Computed values

With r2SCAN on HSE06 geometries, we obtain for the (Ge_{Si}–Zn_{Si}) defect complex in Si (charge 0, spin 1, about Cs symmetry, nucleus: Si with 3 Si at 2.35 to 2.36 Å and 1 Ge at 2.40 Å, 2.4 Å from the atom with the most spin, mean of 2 alike) (remark: the ground state is unsure; the isotropic part lacks core polarization) a ²⁹Si Fermi contact term of -4.13 MHz and an anisotropic part b of the silicon-29 hyperfine interaction (where A∥ = a + 2b) of -2.43 MHz. With r2SCAN+rVV10, we obtain for an N atom (bonded to 2 C and Si) of gaseous (diisopropylamino)silane (SiH3(NiPr2)) (isolated molecule) a nitrogen–carbon bond length of 1.47 Å and a nitrogen–silicon bond length of 1.72 Å. Calculations on the reaction N-H* + HfCl4 → N-HfCl3* + HCl at a full inhibitor layer of HCOOH (bound by HCOOH + NH2* → CHO2* + NH3; 4.3 per nm²) on amorphous Si3N4 with 4.3 NH2 and 4.3 NH per nm² (1.16 nm² cell) with r2SCAN+rVV10 (remark: one patch of a glass that a learned potential made; the slab has a lower form) yield a Bader charge of the reacting N atom at the transition state of -2.10 e, a Bader charge of the reacting H atom at the transition state of 0.39 e, a Bader charge of the reacting Hf atom at the transition state of 2.44 e and a Bader charge of the reacting Cl atom at the transition state of -0.47 e. Calculations on neutral V_{Re} in Re (space group P63/mmc, #194) with r2SCAN meta-GGA (remark: not checked against measurements) yield a defect formation energy, ΔEf of 3.25 eV.